Simulation summary

According to r²SCAN with HSE06 band edges, Fe on Mg's site in rutile MgF2 (space group P42/mnm) (in the growth that favours it most, with chemical potentials relative to the elements of 0 eV for Fe and -4.35 eV for Mg) (remark: an unsure finite-size correction; not checked against measurements) has a charge-state +2 formation energy (EF at the VB maximum) of -4.33 eV.
According to r²SCAN+rVV10 with HSE06 band edges, an interstitial O atom (O_i) in t-tellurium (best-case growth conditions for incorporation, μ_O = -1.68 eV with the elemental standard state as zero) (remark: an unsure finite-size correction; a lower state may be missing; the defect may not keep this charge in a larger cell; not checked against measurements) has a charge-state -1 formation energy (EF at the VB maximum) of 2.27 eV.